Simulation summary

At the r2SCAN+rVV10 level, selenium-site iodine in a sheet of vanadium diselenide (I doping level: 12.5%) (remark: doubtful: the moment doesn't fit the electron count, so bands are partly filled on this k-mesh) shows a net spin moment of the cell of 3.944 μB and a largest spin moment on one atom of 1.118 μB.
According to optB86b-vdW, niobium gallium carbide MAX phase has a density of states within about 0.4 eV of the Fermi level of 0.409 states/eV per atom.
According to HSE06 hybrid DFT, the (100) surface of TiGeO4 (I-4m2) (5.6 Å film) has a calculated band gap of 4.00 eV.
According to r2SCAN+SOC, a (001)-oriented surface of Sn<sub>2</sub>AuLi<sub>2</sub> (I4<sub>1</sub>/amd) (4.9 Å slab) has a calculated band gap of 0.00 eV.